DFT results

MnP in Cmcm by r2SCAN → density 6.297 g/cm^3, avg. NN distance r_NN 2.217 Å, lattice constant a 2.939 Å, unit-cell edge length b 7.832 Å, c-axis length 3.936 Å, ⟨d_NN⟩ (Mn site, 7-fold coordination) 2.361 Å [experiment: MnP (Pnma): density = 5.71 g/cm³]
rhombohedral Bi2Te3, -3.6% [1-100] uniaxial strain, lateral dimensions fixed by r2SCAN+D4 → strain energy per atom 10.73 meV/atom, uniaxial stress σ (positive in tension) -2.747 GPa
VPdAl2 in No. 123 by HISS → calculated bandgap 0.00 eV
In2Ga2AsBi3 in No. 25, fixed In2Ga2AsSb3 cell by r2SCAN → avg. NN distance r_NN 2.650 Å, ⟨d_NN⟩ (Bi site, 4-fold coordination) 2.747 Å
SnGe4 in No. 160, uniaxial [0001] strain of +0.8% by r2SCAN → average volume per atom 25.4 Å³ per atom
Ba2SrSnO in No. 123 by PET-OMAD-S (machine-learned potential) → average volume per atom 30.0 Å³ per atom
ZrPtGa in No. 194, uniaxial [11-20] strain of +1.5% by PBEsol (remark: doubtful) → strain energy per atom 2.773 meV/atom
HfSn4S10 in No. 12 by r2SCAN+rVV10 → harmonic average of the effective mass of holes over crystal directions 0.678 m_e
LaZnPO in R-3m, -4.5% uniaxial strain along [11-20], other dimensions held by r2SCAN+D3(BJ) → strain energy per atom 23.16 meV/atom, uniaxial stress σ (positive in tension) -9.357 GPa
CaAlAsO in P63mc by SevenNet-0 (machine-learned potential) → lowest zone-center optical phonon frequency (negative if imaginary) 61.63 cm^-1
AgHgPSe4 in No. 7 by DD-RSH-CAM → calculated minimum direct band gap 2.086 eV
PtTiCuAl in P42/mmc by HISS → density of states N(E) averaged over approximately E_F ± 0.2 eV 0.299 states/eV per atom, spin polarization around the Fermi energy -5.75 %, max. atomic spin moment m_s 0.907 μ_B
orthorhombic LaTaO4 by PBEsol → formation enthalpy -3.29 eV atom⁻¹
W3Te in No. 223 by LDA → density of states N(E) averaged over approximately E_F ± 0.2 eV 0.653 states/eV per atom, G_H 77.01 GPa, Hill Young's modulus E_H 210.2 GPa, elastic tensor component C11 410.1 GPa, elastic tensor component C12 182.6 GPa, elastic tensor component C44 59.04 GPa
Pt2Si in No. 139, +2.4% isotropic strain within the (100) plane by BLYP (remark: without LO-TO splitting) → top zone-centre optical mode 272 cm^-1
BeCu2SiS4 in No. 121 by r2SCAN+D3(BJ) → average volume per atom 16.3 Å³ per atom